Computed values

formula	symmetry	case	theory	remark	result
a-InGaZnO4	-	O atom (bonded to 3 In and 1 Zn; 2.37 Å from the defect) at interstitial H (charge +1; as a hydroxyl; nearest metals Ga at 2.4 Å, In at 2.5 Å, In at 2.7 Å, In at 2.9 Å and In at 3.0 Å)	HSE06 on r2SCAN geometries	such values missed their lab check; a learned potential made the glass	nuclear quadrupole coupling constant C_Q of ¹⁷O -1.96 MHz
amorphous SiO2 with 4.1 OH per nm²	-	WCl5 adsorbed on a full inhibitor layer of (dimethylamino)trimethylsilane (bound by SiMe3(NMe2) + H* → SiC3H9* + C2H7N; 2.8 per nm²), 1.45 nm² cell	transition-state theory on r2SCAN+rVV10	not checked against measurements; one patch of a glass that a learned potential made; the slab has a lower form; with estimated vibrations	base-10 logarithm of the rate constant for desorption of the intact molecule in s⁻¹ at 250 °C 12.5
the gas-phase reaction SbMe2(NiPr2) → SbMe2 + NiPr2	-	-	a collision-limit estimate on CCSD(T)//PBE0-D3(BJ)	not checked against measurements	upper-limit estimate of log10(k∞ / s⁻¹) at T = 200 °C -4.3; upper-limit estimate of log10(k∞ / s⁻¹) at T = 300 °C -0.1; upper-limit estimate of log10(k∞ / s⁻¹) at T = 400 °C 2.8
intermediate in the formation of Nb(NH2NH)Br4 and HBr from NbBr5 and N2H4 by vapor-phase protonolysis	-	singlet, whose only reacting bonds are the old H-N and the new Nb-N	ωB97X-D3(BJ)	-	H-Br bond distance (bond that forms during the reaction) 2.12 Å; Mayer bond order for the hydrogen–bromine bond established in the course of the reaction 0.27
baddeleyite (O2Zr)	-	rhodium incorporated on the zirconium sublattice (Rh_{Zr}), net spin 1 μB at charge -2 and 0 μB at charge -3	r2SCAN	one charge is never the lowest (negative U); the host also self-traps holes; such barriers missed their lab check, and real ones can be far lower	activation barrier for capture of a hole at charge -3, Marcus model 1.70 eV
amorphous indium gallium zinc oxide with an atomic ratio of In:Ga:Zn = 3:1:1	-	O atom (bonded to 4 In at 2.09 to 2.33 Å), defect-free, quenched sample 3	HSE06 on r2SCAN geometries	such values missed their lab check; a learned potential made the glass	nuclear quadrupole coupling constant C_Q of ¹⁷O -2.05 MHz
AlN	P6_3mc	periodically ordered alloy containing 1 In_Al per 8 Al lattice sites, wurtzite structure, neutral Al7InN8 cell of symmetry P3m1, in tension along [0001], other stresses relaxed	RPBE	-	true tensile stress at 13.8% strain 29.8 GPa
H-covered Si(111) with one adatom bound to each topmost Si	-	etch step (*Si)Si(OH)3 + H2O(g) → *SiH + Si(OH)4(g) (H2O breaking the last Si-Si back bond; once the site has reacted with 2 H2O), 1.15 nm² cell	HSE06-D3(BJ)//r2SCAN+rVV10 with a CCSD(T) cluster correction	r2SCAN+rVV10 missed its lab check on barriers; may include the relief of strain in an etched pit	E(TS) − E(adsorbed products) 2.97 eV